Calculated properties

r²SCAN with hybrid band edges gives a-NdO0.91N0.39 on 4H-SiC (remark: a learned potential made the glass; 4f levels left out) a VBO (hole barrier) of 0.248 eV.
r²SCAN with hybrid band edges predicts that amorphous Zr1O1.71N0.19 on 4H-SiC (remark: a learned potential made the glass) has a VBO (hole barrier) of 1.586 eV.